Calculated properties

| formula | case | theory | remark | result |
|---|---|---|---|---|
| amorphous Ga-Zn oxide (Ga:Zn = 5:1) | O atom (bonded to 3 Ga and 1 Zn; to 2 Ga and 1 Zn without the defect; 3.60 Å from the defect) at interstitial H (charge -1; as a hydroxyl; nearest metals Ga at 2.2 Å, Zn at 2.5 Å, Ga at 2.5 Å, Ga at 2.7 Å and Ga at 3.1 Å) | r2SCAN | such values missed their lab check; a learned potential made the glass; metals trap two of the electrons; includes a lasting rearrangement of the glass; the sign means little, as η is near 1 | C_Q (e²qQ/h) of ¹⁷O 1.83 MHz; asymmetry ηQ of the quadrupole coupling tensor 0.94 |
| indium gallium oxide (amorphous, 1 In per 2 Ga) | O atom (bonded to 2 In and 1 Ga; 3.97 Å from the defect) at an O vacancy (charge +2; the missing O was bonded to 2 In and 1 Ga; nearest metals In at 2.1 Å, Ga at 2.2 Å, In at 2.5 Å, In at 2.9 Å and In at 3.1 Å) | LAK on r²SCAN geometries | such values missed their lab check; a learned potential made the glass; includes a lasting rearrangement of the glass | C_Q (e²qQ/h) of ¹⁷O 3.37 MHz |